Simulation summary

| formula | case | functional | result |
|---|---|---|---|
| (110)-twinned MnP-type NiSi with Ni replaced by P at the twin boundary | boundary loaded with 2.94 solute atoms per nm² | r²SCAN | shortest P-Ni distance 2.28 Å; shortest P-Si distance 2.29 Å; Bader charge of the P solute -1.38 e; expansion normal to the boundary, relative to the clean one 0.14 Å |
| Σ7(321)[-111] symmetric tilt GB of CsCl-type NiAl with P replacing Al | boundary loaded with 1.09 solute atoms per nm² | r²SCAN | shortest P-Ni distance 2.24 Å; shortest P-Al distance 2.65 Å; Bader charge of the P solute -0.82 e; expansion normal to the boundary, relative to the clean one -0.01 Å |